Calculated properties

MACE-MPA-0 (machine-learned potential) run on MnAu2 (I4/mmm, No. 139) (remark: without LO-TO splitting) finished: highest Γ-point phonon frequency = 160 cm^-1
HSEsol+SOC run on IrRhZnAl (F-43m) (remark: without LO-TO splitting) finished: highest Γ-point phonon frequency = 321 cm^-1